Computed values

RPBE gives Mn in place of Ru at the RuAl(110) / TiN(111) (Ti-terminated) coincidence interface (areal solute density 1/1.64 nm⁻², commensurate 13:21 surface cells, θ = 11.3°, ε(TiN) = 1.7%, -1.2%) (remark: not checked against measurements; an idealized interface, with no sites tried inside the TiN) an impurity segregation energy at the most favourable site with respect to a substitutional lattice site in bulk RuAl (negative = exothermic) of 0.06 eV. DFT-PBEsol gives Mo substituting for Ru at the Σ5 (310)[001] symmetric tilt grain boundary in RuAl with the CsCl structure (0.84 nm² per solute atom) (remark: not checked against measurements) an impurity segregation energy at the most favourable site with respect to a substitutional lattice site in bulk RuAl (negative = exothermic) of -1.24 eV. DFT-r2SCAN predicts that P substituting for Ru at the coincidence interface of RuAl(110) with Si-terminated 3C-SiC(111) (substituting on the most open Ru site, one solute atom per 1.64 nm², matched at 13:20 surface cells, rotated by 16.1°, SiC strained by 0.8% and -1.3%) (remark: not checked against measurements; an idealized interface, with no sites tried inside the SiC; the host has moments that may be an artifact; the solute relaxes over 1 Å off that site) has a solute segregation energy, referenced to a substitutional site in bulk RuAl (negative values favour segregation) of -0.28 eV. DFT-PBEsol predicts that Cl substituting for Al at the metastable form of the coincidence interface of RuAl(110) with O-terminated α-quartz SiO2(0001) (one solute atom per 1.26 nm², matched at 10:6 surface cells, rotated by 0°, SiO2 strained by 1.1% and -1%) (remark: not checked against measurements; an idealized interface, with no sites tried inside the SiO2; the partner has distorted; the clean interface may be only metastable; the interface was relaxed in a higher electronic state; the solute relaxes over 1 Å off that site) has an impurity segregation energy at the most favourable site with respect to a substitutional lattice site in bulk RuAl (negative = exothermic) of -3.66 eV.